Calculated properties

| Compound | Space group | Case | Theory | Remark | Surface formation energy [J m-2] |
|---|---|---|---|---|---|
| CsZn2Sb2 | I4/mmm | (105) facet | r²SCAN | - | 0.33 |
| OsSiS | Pmn21 | (010) facet | r²SCAN | - | 1.52 |
| Os8Al4Ge3Si6 | C2/c | (211) facet | r²SCAN | - | 2.31 |
| Zn2In | P63/mmc | (10-11) facet | r²SCAN | - | 0.54 |
| Ca2TiO4 | Fd-3m | (211) facet | r²SCAN | - | 0.99 |
| Sr3W2O7 | I4/mmm | (001) facet | r²SCAN | - | 0.85 |
| SrPt4P6 | C2/c | (010) surface | r²SCAN | - | 1.56 |
| Sc3Pt2AuSnSb2 | P3m1 | (10-14) facet | r²SCAN | may be polar | 1.37 |
| Cu11Zn3GeS15 | Cm | (001) facet | r²SCAN | - | 0.32 |
| HfZrIr2Sb2 | P-4m2 | (112) facet | r²SCAN | - | 1.78 |
| Au2Zn3 | Fdd2 | (111) facet | r2SCAN+rVV10 | perhaps lowered by a distortion | 1.08 |
| Sc2SiBSe | P-6m2 | (0001) facet | r²SCAN | - | 1.34 |
| PtHg2 | P-3m1 | (11-21) facet | r2SCAN+rVV10 | perhaps lowered by a distortion | 0.44 |
| RbAgCdTe2 | Pnma | (100) surface | r2SCAN+rVV10 | - | 0.32 |
| CaLaFeO4 | Cmc21 | (010) surface | r2SCAN+U | - | 1.04 |
| silver(I) phosphate | P-43n | (110) facet, alternative termination | r²SCAN | may be polar | 0.65 |
| GaSbS4 | I-4 | (211) surface | r2SCAN+rVV10 | - | 0.44 |
| MgIn2GeN4 | I-4 | (112) surface | r2SCAN+rVV10 | may be polar | 2.26 |
| HfNb3C4 | P-3m1 | (10-12) facet | r²SCAN | - | 2.52 |
| TaWAs2 | P-6m2 | (10-12) facet | r2SCAN+rVV10 | - | 1.89 |
| Ru3OsSi4 | R3 | (11-23) surface | r²SCAN | may be polar | 2.37 |
| HgGa2S2 | R-3m | (0001) facet | r2SCAN+rVV10 | - | 0.13 |
| Ga2BP3N8 | R3 | (0001) surface | r²SCAN | may be polar | 2.09 |
| ZnCoMn5N7 | Cm | (401) surface | r²SCAN | - | 0.98 |
| Ni3Rh8 | C2/m | (22-5) surface | r²SCAN | - | 2.40 |
| Sn4Si2Se3S5 | P1 | (011) surface | r2SCAN+rVV10 | - | 0.29 |
| CsKIn2Sb8 | P2 | (001) facet | r2SCAN+rVV10 | - | 0.26 |
| NaTa2CN2 | P-3m1 | (01-12) facet | r²SCAN | - | 1.15 |
| La2NiP2 | P63/mmc | (10-12) surface, no spin | r²SCAN | - | 1.08 |
| RuAs | P63/mmc | (10-12) surface | r²SCAN | perhaps lowered by a distortion | 0.88 |
| Cr3CoBe3B2 | P-62m | (11-22) facet | GGA-PBEsol | - | 3.35 |
| Li6Cd5SnSb4 | P1 | (032) facet | r2SCAN+rVV10 | - | 0.58 |